First-principles data

crystal & system & functional & remark & E$_{B}$(Ni 2p3/2) (E$_{F}$ = 0, calibrated to one experimental line) [eV] \\
\hline
bare NiSi (010) substrate (Pnma axes, b < a, c) & surface Ni atom (bonded to 4 Si, and to Cl of the adsorbate; 0.2 Å above the adsorbate-free surface's top heavy atom) beside intact adsorbed GaCl3, coverage 0.89 per nm² & r²SCAN ΔSCF on r²SCAN+rVV10 geometries & its lab check passed, but had no case like this; the thin slab distorts; the surface is metastable, as it has a lower form; partly dissociated, with a bond stretched by over 18%; its calibration, in a metal, may not carry over; at best metastable, as a reacted form is lower & 852.92 \\